Computed values

compound & space group & system & functional & remark & result \\
\hline
MgRhCo2C & P4/mmm & - & PBEsol+SOC & - & net magnetization 0.20 μB per atom \\
Fe7 Ge1 & #139 & - & DFT-r2SCAN & - & DOS near E$_{F}$ (about ±0.2 eV) 0.485 states/eV per atom; spin polarization near the Fermi level -25.09 %; maximum local spin moment 2.662 Bohr magnetons \\
Br6 In1 Ti1 & #148 & - & mBEEF & - & DOS near E$_{F}$ (about ±0.2 eV) 0.311 states/eV per atom \\
La1 N1 Sc2 Zn1 & #123 & - & DFT-r2SCAN & - & C$_{33}$ 186.0 GPa; C$_{44}$ 46.32 GPa; isotropic Poisson ratio (VRH) 0.254; polycrystalline P-wave velocity 5.541 km/s; aggregate shear-wave velocity V$_{S}$ 3.180 km/s; elastic-constant Debye temperature T$_{D}$ 386.6 K \\
Pt4CuZn3 & I4/mmm & +3% biaxial strain in the (110) plane & SOGGA & - & DOS near E$_{F}$ (about ±0.2 eV) 0.299 states/eV per atom \\
Fe3 Mo1 Nb2 & #166 & - & DFT-PBEsol & - & volume per atom 13.4 Å^3/atom \\
Al4 Co1 Ru5 & #123 & - & BEEF-vdW & - & net magnetization 0.27 μB per atom \\
Al1 Co4 Ti5 & #123 & ε$_{biax}$ = -2% in the (110) plane & PBEsol+SOC & doubtful & DOS near E$_{F}$ (about ±0.2 eV) 1.057 states/eV per atom \\
BaGeO3 & R-3m & on the lattice of BaSiO3 & DFT-PBEsol & - & G$_{H}$ 96.48 GPa; Young's modulus (Voigt–Reuss–Hill average) 248.9 GPa; C$_{11}$ 320.0 GPa; C$_{12}$ 123.0 GPa; C$_{13}$ 115.3 GPa \\
S4 Se6 Sn4 Zr1 & #156 & - & HSE06+D3(BJ) & - & calculated electronic band gap 1.17 eV \\
Cd2 S3 Se1 Sn2 & #25 & same cell size and shape as Pb$_{2}$Cd$_{2}$S$_{3}$Se & CAM-B3LYP & - & absorption edge at α = 10 μm⁻¹ 4.427 eV; R at 589 nm 15.71 %; 589 nm refractive index 2.313; extinction coefficient at 589 nm 0.000; 193 nm refractive index 2.856; extinction coefficient at 193 nm 0.812 \\
Ag2 Cu1 Sn2 & #12 & - & PET-OMat-S (machine-learned potential) & - & volume per atom 20.2 Å^3/atom \\
Al1 Mo4 W1 & #12 & - & DFT-PBEsol & - & DOS near E$_{F}$ (about ±0.2 eV) 0.567 states/eV per atom \\
Ca1 F6 In1 V1 & #149 & +1% [0001] uniaxial strain & DFT-HSE06 & - & mean strain normal to the load axis -0.186 % \\
Hg1 Li1 Rb1 Se2 & #119 & - & DFT (LDA) & - & incompressibility 36 GPa \\
Ag1 Ga1 Pd1 Pt1 & #99 & - & DFT-PBEsol & - & lowest q = 0 optical phonon frequency ν$_{opt}$ (minus sign if imaginary) 82.79 cm^-1 \\